{"compound": "SrCu3O4", "space_group": "Pm-3n", "method": "r2SCAN", "net spin moment [Bohr magnetons per atom]": 0.0}
{"compound": "monoclinic MgNb6O16", "space_group": "Pm, No. 6", "method": "r2SCAN", "net spin moment [Bohr magnetons per atom]": 0.0}
{"compound": "tetragonal BeCuO2", "space_group": "P42/mmc, No. 131", "method": "r²SCAN+U", "net spin moment [Bohr magnetons per atom]": 0.0}
{"compound": "ThB2C", "space_group": "Pmma", "method": "r²SCAN+rVV10", "net spin moment [Bohr magnetons per atom]": 0.0}
{"compound": "orthorhombic Au3Ba2Ga5", "space_group": "Ibam, No. 72", "method": "r2SCAN", "net spin moment [Bohr magnetons per atom]": 0.0}
{"compound": "monoclinic GdMo5O8", "space_group": "P21/c, No. 14", "method": "r²SCAN+U", "net spin moment [Bohr magnetons per atom]": 0.0}
{"compound": "Cu2InAlSe4", "space_group": "I-4", "method": "r2SCAN", "net spin moment [Bohr magnetons per atom]": 0.0}
{"compound": "cubic Ba3LaO12Ti4", "space_group": "Im-3m, No. 229", "method": "r2SCAN", "net spin moment [Bohr magnetons per atom]": 0.0}
{"compound": "tetragonal Ga2Sn", "space_group": "I41/amd, No. 141", "method": "r2SCAN", "net spin moment [Bohr magnetons per atom]": 0.0}
{"compound": "Gd2S3-type O3Y2", "space_group": "Pnma, No. 62", "method": "r2SCAN", "net spin moment [Bohr magnetons per atom]": 0.0}
{"compound": "trigonal Cs3NaO6S2W2", "space_group": "P-3m1, No. 164", "method": "r2SCAN", "net spin moment [Bohr magnetons per atom]": 0.0}
{"compound": "Nb5TcGe4", "space_group": "P4/m", "method": "r2SCAN", "remark": "the magnetic order is undecided", "net spin moment [Bohr magnetons per atom]": 0.0}
{"compound": "tetragonal Au18Ba5La6Mg16Sr2Te13", "space_group": "P4/mmm, No. 123", "method": "r2SCAN", "net spin moment [Bohr magnetons per atom]": 0.0}
{"compound": "Dy2Se3", "space_group": "Pnma", "method": "r2SCAN", "remark": "4f moments left out", "net spin moment [Bohr magnetons per atom]": 0.0}
{"compound": "K2Se3", "space_group": "Cmc21", "method": "r²SCAN+rVV10", "net spin moment [Bohr magnetons per atom]": 0.0}
{"compound": "trigonal CdHfN2", "space_group": "P3m1, No. 156", "method": "r2SCAN", "net spin moment [Bohr magnetons per atom]": 0.0}
{"compound": "ScMoBC", "space_group": "Cmcm", "method": "PBEsol", "net spin moment [Bohr magnetons per atom]": 0.0}
{"compound": "monoclinic Cd2CsTe4Y", "space_group": "C2/m, No. 12", "method": "r²SCAN+rVV10", "net spin moment [Bohr magnetons per atom]": 0.0}
{"compound": "rhombohedral BeS2Zn", "space_group": "R3m, No. 160", "method": "r²SCAN+rVV10", "net spin moment [Bohr magnetons per atom]": 0.0}
{"compound": "hexagonal Se6Ta2VW", "space_group": "P6322, No. 182", "method": "r2SCAN", "remark": "the magnetic order is undecided", "net spin moment [Bohr magnetons per atom]": 0.0}
{"compound": "FeNiPd2", "space_group": "P4/mmm", "method": "r2SCAN", "net spin moment [Bohr magnetons per atom]": 1.2}
{"compound": "trigonal GaO4V", "space_group": "P3121, No. 152", "method": "r2SCAN", "net spin moment [Bohr magnetons per atom]": 0.0}
{"compound": "orthorhombic As3CsPt10", "space_group": "Amm2, No. 38", "method": "r2SCAN", "net spin moment [Bohr magnetons per atom]": 0.0}
{"compound": "orthorhombic PbSe2Sn2Te", "space_group": "Pnma, No. 62", "method": "r²SCAN+rVV10", "net spin moment [Bohr magnetons per atom]": 0.0}
{"compound": "monoclinic Lu6O12W", "space_group": "P21/c, No. 14", "method": "r2SCAN", "net spin moment [Bohr magnetons per atom]": 0.0}
{"compound": "Na2GeS3", "space_group": "Cmc21", "method": "r2SCAN", "net spin moment [Bohr magnetons per atom]": 0.0}
{"compound": "trigonal CdMoO6Ti", "space_group": "P3, No. 143", "method": "r²SCANh", "net spin moment [Bohr magnetons per atom]": 0.0}
{"compound": "tetragonal AgInSe4Zn2", "space_group": "I-4, No. 82", "method": "r²SCAN+rVV10", "net spin moment [Bohr magnetons per atom]": 0.0}
{"compound": "SnGe5O12", "space_group": "P-31m", "method": "r2SCAN", "net spin moment [Bohr magnetons per atom]": 0.0}
{"compound": "monoclinic CoFe3IrS13", "space_group": "P21, No. 4", "method": "r2SCAN", "net spin moment [Bohr magnetons per atom]": 0.0}
{"compound": "monoclinic Ca2FGa3O12Si3", "space_group": "P21/m, No. 11", "method": "r2SCAN", "net spin moment [Bohr magnetons per atom]": 0.0}
{"compound": "Mn3Co2Ni", "space_group": "P-3m1", "method": "r2SCAN", "net spin moment [Bohr magnetons per atom]": 2.2}